(101) surface of α-cristobalite SiO<sub>2</sub> with a single-silanol density of 4.9 nm⁻², C atom (in C8H19MoN2O; bonded to 3 H and C; one of 6 alike) of the adsorbed product of the step O-Mo(NtBu)2(NMe2)* + H2O → O-Mo(NtBu)2(OH)* + HNMe2 (earlier: Mo(NtBu)2(NMe2)2 binds at O-H and loses NMe2 as HNMe2), coverage 0.61 × 10¹⁴ cm⁻² by r²SCAN ΔSCF on r²SCAN+rVV10 geometries (remark: its lab check passed, but had no case like this; the product may have lower forms) => C 1s XPS peak position on a binding-energy scale zeroed at the adsorbate-free surface's vacuum level and calibrated with one measured line 290.12 eV
dimerized Si(100) (2×1) fully covered by OH/H pairs, one per dimer, with the OH groups in line along one side of the row, C atom (bonded to H, O and 2 C) of intact adsorbed AlMe2(OiPr), coverage 0.85 × 10¹⁴ cm⁻² by HSE06 ΔSCF on r²SCAN+rVV10 geometries (remark: its lab check passed, but had no case like this) => C 1s XPS peak position on a binding-energy scale zeroed at the adsorbate-free surface's vacuum level and calibrated with one measured line 290.49 eV